DFT results

Mg2Cu2HfSiO8 (space group C2/m)
functional: MACE-MPA-0 (machine-learned potential)
remark: doubtful: the cell and its end members may not have kept one structure
mixing enthalpy with respect to Imma MgCuHfO4 and Imma MgCuSiO4: 32.94 meV atom⁻¹